Computed values

- 4H-silicon carbide, substitutional O on the C site next to substitutional Sc on the Si site (O_C–Sc_Si), polytype 4H, total charge Q = -1, local symmetry Cs: PBEsol at r2SCAN's lattice average distance between the defect O atom and 2 neighboring Si atoms 1.689 Å
- dissociation of adsorbed AlH(CH3)2Cl into Al(CH3)2Cl* and H* on Al-terminated NiAl(100): harmonic transition-state theory on r2SCAN+rVV10//rev-vdW-DF2 (remark: the same calculation in rev-vdW-DF2 missed its lab check on barriers; a bond is so stretched that an adsorbate may be little more than its pieces) log10 k_fwd (s⁻¹) at 200 °C 6.3, log10 k_fwd (s⁻¹) at 300 °C 7.5, log10 k_fwd (s⁻¹) at 400 °C 8.4
- (101) face of alpha-cristobalite SiO2 carrying 4.9 hydroxyls per square nanometre as single silanols, C atom (in a molecule with no bond to the surface; bonded to 3 H and C; one of 8 alike) of intact adsorbed Hf(NEt2)4, coverage 0.61 × 10¹⁴ cm⁻²: PBEsol ΔSCF on r2SCAN+rVV10 geometries (remark: not checked against measurements; at best metastable, as a reacted form is lower) core-level C 1s binding-energy shift (relative to C bonded to 3 H and C in gaseous Hf(NEt2)4) 0.23 eV
- tetragonal (P42/nmc) Hf0.5Zr0.5O2 doped with La on 6.25% of the cation sites, with compensating vacancies on 1.56% and uncompensated vacancies on 3.12% of the O sites, zero stress, one Hf15Zr15La2O61 special quasirandom structure (SQS): r2SCAN (remark: not checked against measurements; the tetragonal cell is distorted, and is tetragonal only on average) theoretical E_gap (counting any defect levels) 1.43 eV
- non-crystalline In-Zn oxide of metal composition In:Zn = 1:2, O atom (bonded to 2 In and 2 Zn; 3.47 Å from the defect) at an O vacancy (charge +2; the missing O was bonded to 2 In and 2 Zn; nearest metals Zn at 2.2 Å, In at 2.5 Å, In at 2.6 Å, Zn at 2.7 Å and Zn at 3.1 Å): LAK on r2SCAN geometries (remark: such values missed their lab check; a learned potential made the glass) ¹⁷O quadrupole coupling constant (C_Q) -3.61 MHz
- hydroxylated (-111) surface of monoclinic HfO2 with 2.3 terminal and 2.3 bridging OH groups per nm², Cl atom (bonded to Si; accepting an H bond from O) of intact adsorbed SiMeCl3, coverage 0.76 × 10¹⁴ cm⁻²: PBEsol ΔSCF on r2SCAN+rVV10 geometries (remark: its lab check passed, but had no case like this; at best metastable, as a reacted form is lower) Cl 2p3/2 binding energy (referenced to the vacuum level of the adsorbate-free surface, calibrated to one measured line) 204.07 eV
- amorphous Al2O3 on amorphous In3GaZn2O8, O atom (bonded to 2 Ga at 1.89 Å and 1 In at 2.15 Å; 4.5 Å from the defect's centre; 1.1 Å into the amorphous In3GaZn2O8 from the interface) at an O vacancy (charge +2; 1.1 Å into the amorphous In3GaZn2O8 from the interface) in a stack: PBEsol ΔSCF on HSE06 geometries (remark: atoms' shifts narrowly missed their lab check; one small model of the interface; includes a wider rearrangement of the stack; not converged with the cell's size) E_B(O 1s, with defect) − E_B(O 1s, same atom without defect) 1.17 eV, ΔE_B^initial(O 1s) vs. the same atom without the defect 1.03 eV
- homogeneous gas reaction in which BH2Br and SiH4 swap ligands to yield BH3 and SiH3Br: PW6B95-D3(BJ)//ωB97X-D3(BJ) (remark: not checked against measurements) activation enthalpy ΔH‡ at 298 K for the singlet pathway from isolated reactants 36.3 kJ mol⁻¹
- homogeneous gas reaction in which WBr5 and BCl3 swap ligands to yield WBr4Cl and BBrCl2: transition-state theory with Eckart tunneling on r2SCAN-D4//ωB97X-D3(BJ) (remark: not checked against measurements; strong spin-orbit coupling is left out) log₁₀ of the second-order rate constant (cm³ molecule⁻¹ s⁻¹) in the infinite-pressure limit at 100 °C -18.5, log₁₀ of the second-order rate constant (cm³ molecule⁻¹ s⁻¹) in the infinite-pressure limit at 200 °C -17.9, log₁₀ of the second-order rate constant (cm³ molecule⁻¹ s⁻¹) in the infinite-pressure limit at 300 °C -17.5, log₁₀ of the second-order rate constant (cm³ molecule⁻¹ s⁻¹) in the infinite-pressure limit at 400 °C -17.2
- the aqueous cleavage of the Si-O bond of Si(C(CH3)3)(CH3)2-OSiH3 (a cluster model of a silylated oxide or low-k film) by acid hydrolysis with H3O⁺, 3 further explicit waters, etchant at 1 mol/L, direct path with no adduct: ωB97M-V/C-PCM//B3LYP-D4 (remark: this method missed its lab check; probably too high, as the hydronium must stay beside the bond) reactant-complex free energy at 25 °C, referenced to the free reactants 41.5 kJ mol⁻¹, free energy of the activated complex relative to the isolated reactants, new Si-O bond forming as an old Si-O bond breaks with H transfer, 25 °C 112.4 kJ mol⁻¹, ΔG(separated reactants → product complex) at 25 °C 58.7 kJ mol⁻¹
- α-alumina, substitutional La on the Al site next to substitutional Si on the Al site (La_Al–Si_Al), charge 0, spin 1/2, about C1 symmetry, nucleus: O with 2 Al at 1.71 to 1.80 Å and 1 La at 2.09 Å, 2.35 Å from the atom with the most spin: HSE06 (remark: this charge is never the stable one) net p-electron spin within the atom's projector augmented-wave sphere 0.066 electrons
- non-crystalline In-Zn oxide of metal composition In:Zn = 2:1, O atom (bonded to 2 In and 2 Zn; 2.88 Å from the defect) at an O vacancy (charge 0; the missing O was bonded to 3 In; nearest metals In at 1.9 Å, In at 2.0 Å, In at 2.5 Å, Zn at 3.0 Å and Zn at 3.1 Å): r2SCAN (remark: not checked against measurements; a learned potential made the glass; with the core hole its sign may differ) initial-state contribution to the O 1s binding energy shift from the average over O atoms in the defect-free film 0.35 eV, initial-state chemical shift of the O 1s XPS binding energy from the same atom's defect-free value 0.21 eV
- bare Ru(0001), band of the symmetric Ru-N stretch of NH bonded to three Ru (one mode per cell) at the reacting site after the step NH2* → NH* + H* (earlier: NH2 is adsorbed alone), 1.0 nm² cell: rev-vdW-DF2 (remark: not checked against measurements; the product may have lower forms) integrated IR absorption intensity per cell, polarised along the surface normal 0.4 km/mol
- amorphous In-Ga-Zn oxide (In:Ga:Zn = 2:1:2), Ga atom (bonded to 5 O; 3.40 Å from the defect) at an O vacancy holding one H (charge -1; as H on metal; the missing O was bonded to 2 In and 2 Zn; nearest metals In at 2.0 Å, Zn at 2.0 Å, In at 2.1 Å, Zn at 2.3 Å and Ga at 3.4 Å): r2SCAN (remark: not checked against measurements; a learned potential made the glass; it may ionize in a larger cell; metals trap two of the electrons, and in HSE06 such forms are almost never as stable as charge +1; without the cell's charged background, about 0.2 eV higher per unit of positive charge; with the core hole its sign may differ) initial-state contribution to the Ga 1s binding energy shift from the average over Ga atoms in the defect-free film -0.16 eV, initial-state chemical shift of the Ga 1s XPS binding energy from the same atom's defect-free value -0.13 eV
- nickel in Fm-3m, freestanding 1.2-nm-thick (111)-oriented thin film, thickness of 6 atomic planes: PBEsol largest atomic moment, m_max 0.66 Bohr magnetons, minimum atomic magnetic moment m_min (negative when opposite to the largest moment) 0.62 Bohr magnetons, summed site magnetic moments Σm_i per 6-atom cell 3.86 Bohr magnetons
- AlSb:Ge (F-43m, [Ge] = 1.1×10²¹ cm⁻³, 6.25% of the Sb sublattice), periodic doping, neutral charge state, lattice vectors held at pristine r2SCAN+rVV10 values, SOC off: TASK on r2SCAN geometries (remark: the same calculation in HSE06 missed its lab check) theoretical change in E_g on adding as many holes to the undoped host in jellium 0.039 eV, hole optical effective mass (undoped host, same hole concentration, jellium background) 0.437 mₑ, unscreened plasma frequency ħω_p (undoped host, same hole density, compensating jellium) 1.84 eV
- molybdenum in Im-3m, ordered alloy with indium at a site fraction x = 1/16 on the molybdenum sublattice, charge-neutral Mo15In cell with Pm-3m symmetry, uniaxial tensile loading along [100], all other stress components relaxed to zero: r2SCAN (remark: not checked against measurements; earlier instabilities weren't tested) ideal tensile strength (first maximum of the true stress) 23.7 GPa, nominal tensile strain at the stress maximum 12.5 %, relative change in ideal tensile strength (ITS) compared with the undoped material -24.8 %
- elementary step Al(CH3)2ClI* → Al(CH3)2Cl* + I* on D0₂₃-type ZrAl3(110) with Al termination: rev-vdW-DF2 (remark: the saddle is mainly another motion than the bond's breaking) d_TS(Al-I), breaking bond 3.54 Å, transition-state imaginary-mode wavenumber with immobile slab atoms, sign dropped 31 cm-1, net adsorbate charge at the transition state from Bader analysis -0.91 e, ΔZPE‡ (forward) -0.01 eV
- cubic boron nitride, substitutional C on the B site next to a H interstitial (C_B–H_i), charge 0, C3v symmetry, local vibrational mode: the highest of 2, mainly a stretch of C-H: r2SCAN (remark: rough, as the stretch pulls hard on its neighbours) harmonic vibrational frequency 2807 cm-1, harmonic vibrational frequency of the deuterated defect (H → D) 2055 cm-1, harmonic LVM frequency (defect carbon as ¹³C instead of ¹²C) 2802 cm-1
- diffusion of the pair of substitutional Cl and a vacancy on Al sites along the Σ5 (310)[001] symmetric tilt grain boundary in L12 Al3Sc: RPBE (remark: not checked against measurements) energy of the defect at the boundary minus that of the same defect in bulk Al3Sc -2.11 eV
- non-crystalline In-Zn oxide of metal composition In:Zn = 1:5, O atom (bonded to 4 Zn; to 3 Zn without the defect; 3.35 Å from the defect) at an O vacancy holding one H (charge -1; as H on metal; the missing O was bonded to 1 In and 3 Zn; nearest metals Zn at 1.7 Å, Zn at 1.9 Å, In at 2.1 Å, Zn at 2.6 Å and Zn at 2.9 Å): HSE06 on r2SCAN geometries (remark: such values missed their lab check; a learned potential made the glass; it may ionize in a larger cell; metals trap two of the electrons, and in HSE06 such forms are almost never as stable as charge +1) ¹⁷O quadrupole coupling constant (C_Q) -2.76 MHz
- N replacing Si near the interface of HfO2 on Si(001), in the silicon, 1.8 Å away from interface 1 with HfO2, top (001) face: r2SCAN (remark: one site in one model; one charge is only metastable; includes a wider rearrangement of the stack; the same calculation in HSE06 missed its lab check) thermodynamic charge-state transition energy (+1/0) from the top of the silicon valence band -0.04 eV, thermodynamic charge-state transition energy (+1/-1) from the top of the silicon valence band -0.54 eV, thermodynamic charge-state transition energy (0/-1) from the top of the silicon valence band -1.04 eV, thermodynamic charge-state transition energy (-1/-3) from the top of the silicon valence band 1.51 eV
- polar orthorhombic (Pca21) HfO2 with N on 3.12% of the anion sites and H on 3.12% of the anion sites, stress-free, Hf32O60N2H2 cell, uniform polarization reversal with the polar and spacer layers swapping roles: PBEsol (remark: not checked against measurements) total energy change on polarization reversal with the dopant configuration frozen 38.0 meV per formula unit, switched charge density along c divided by two (P_s) 52.8 μC/cm²
- β-gallium oxide, substitutional N on the O site next to the O vacancy (N_O–V_O), first O site 3-coordinate by Ga, mean 1.91 Å, second O site 4-coordinate by Ga, mean 2.01 Å, spin-only moments 1 μB (charge 0) and 0 μB (charge -1), charge -1 in a higher-lying local minimum: DD-r2SCAN (remark: one charge is never the lowest (negative U)) acceptor ionization energy (0/-) 4.17 eV, (0/-) thermodynamic transition level below the conduction band edge 1.37 eV
- low-density a-InGaZnO4 model with ρ = 5.24 g·cm⁻³, Ga atom (bonded to 4 O; 3.10 Å from the defect) at an O vacancy with one H 2.5 Å away (charge -1; as H on metal; the missing O was bonded to 1 In and 2 Zn; the metals nearest to the vacant site are Zn at 1.2 Å, In at 1.9 Å, Zn at 2.8 Å, Ga at 3.1 Å and Ga at 3.4 Å): HSE06 on r2SCAN geometries (remark: such values missed their lab check; a learned potential made the glass; metals trap two of the electrons, and in HSE06 such forms are almost never as stable as charge +1; the sign means little, as η is near 1) C_Q(⁷¹Ga) 14.6 MHz
- disilicon dinitride oxide in Cmc21, substitutional Ni on the Si site (Ni_Si), overall spin moment 5 μB when the defect charge is +1, 4 μB when it is 0: r2SCAN (remark: the spin is unsure; one charge would lose its carrier to a band; such energies were too low in their lab check) E_em for electron capture at q = +1 (vertical, if radiative) 5.16 eV, vertical valence-band-to-defect transition energy, initial charge +1 0.47 eV
- otherwise clean InP(110) surface, reaction Al(CH3)2* → AlCH3* + CH3(g) (desorption of a radical) at a surface P atom, A = 1.47 nm² per surface cell: RPBE//r2SCAN+rVV10 (remark: not checked against measurements) energy change on desorption 2.25 eV
- monoclinic ZrO2 in P21/c, Al on Zr's site next to Sc on Zr's site, charge -1, spin 1/2, about C1 symmetry, nucleus: O with 3 Zr at 2.05 to 2.19 Å, 2.77 Å from the atom with the most spin: HSE06 (remark: this charge is never the stable one) ¹⁷O isotropic hyperfine coupling constant -7.95 MHz, anisotropic part b of the ¹⁷O hyperfine interaction (A∥ = a_iso + 2b) -6.00 MHz, quadrupolar coupling constant χ of oxygen-17 1.04 MHz, η 0.87, spin density integrated over the atom's Voronoi cell 0.033 electrons, atomic s spin population ρ_s (PAW sphere) 0.001 electrons
- non-crystalline In-Ga oxide of metal composition In:Ga = 3:1, Ga atom (bonded to 5 O; 2.77 Å from the defect) at an O vacancy holding one H (charge -1; as H on metal; the missing O was bonded to 3 In and 1 Ga; nearest metals Ga at 1.7 Å, In at 1.9 Å, In at 2.4 Å, In at 2.5 Å and In at 3.6 Å): r2SCAN (remark: not checked against measurements; a learned potential made the glass; it may ionize in a larger cell; metals trap two of the electrons, and in HSE06 such forms are almost never as stable as charge +1; without the cell's charged background, about 0.2 eV higher per unit of positive charge; with the core hole its sign may differ) initial-state contribution to the Ga 1s binding energy shift from the average over Ga atoms in the defect-free film -0.09 eV, initial-state chemical shift of the Ga 1s XPS binding energy from the same atom's defect-free value -0.07 eV
- nonpolar layered hexagonal Al0.67Sc0.33N with its layers held flat and hafnium substituting for 2.08% of the cations and carbon for 2.08% of the anions, zero stress, one Al31Sc16HfCN47 special quasirandom structure (SQS): r2SCAN+rVV10 (remark: not checked against measurements) unit-cell dimension a 3.440 Å, unit-cell edge c 4.304 Å
- lateral Nb diffusion within the coincidence-lattice interface of Rh(111) on Ti-terminated TiN(111), coincidence-site match of 16:13 surface cells, θ = 13.9°, TiN strain -0.4%, -0.4%: r2SCAN (remark: this method missed its lab check; an idealized interface; metastable, as the host can rebuild around the defect) activation energy Q for diffusion parallel to [-101], incl. any defect formation 3.25 eV, activation energy Q for diffusion parallel to [1-21], incl. any defect formation 3.25 eV, minimum activation energy over directions, referenced to bulk diffusion -0.43 eV, Q_gb,min − Q_bulk + E_seg -0.24 eV
- amorphous Si40O40N18C10H14 cell representing SiOCN with 11 at.% H, reaction Si-N + HBr → Si-Br + H-N of one molecule with one Si-N bond, for one 1.75 Å Si–N bond giving a low transition state and a low product, where the attacked Si has 2 O and 2 N nearest neighbours and the leaving N has 3 Si at 125° and 126° to the bond: r2SCAN+rVV10 (remark: barely checked against measurements; the glass is a bond-switching model; probably about 0.2 eV too low, to judge by coupled cluster on molecules; the highest of 2 saddles) relative TS energy ΔE_TS (w.r.t. the gas-phase reactant and guest-free glass) 0.30 eV, energy barrier relative to the most stable pre-reaction complex at the bond 0.88 eV